PbI2, sheet, +2% biaxial strain in its plane
functional: DFT-PBE
electron affinity χ: 4.11 eV

Sn$_{3}$ZnO$_{4}$ (tin zinc oxide), sheet
functional: HSE06@PBE
remark: doubtful
electron affinity χ: 2.55 eV